Simulation summary

($\bar{1}$11) face of monoclinic-phase HfO$_{2}$ hydroxylated to 2.3 terminal and 2.3 bridging OH nm⁻² with 2.3 coadsorbed H$_{2}$O nm⁻², surface Hf atom (bonded to 6 O, and to F of the adsorbate; 2.4 Å below the adsorbate-free surface's top heavy atom) beside reacted HF (split into F (on Hf) and H (on O)), coverage 0.76 × 10¹⁴ cm⁻² by r²SCAN ΔSCF on r²SCAN+rVV10 geometries (remark: its lab check passed, but had no case like this; other products may be lower; less sure for a transition metal in a compound) → binding energy offset of the hafnium 4f7/2 photoemission peak from the substrate's own peak 0.21 eV, initial-state term of ΔE$_{B}$(Hf 4f7/2) relative to the substrate line 0.07 eV, final-state contribution to the Hf 4f7/2 core-level shift relative to the substrate peak 0.14 eV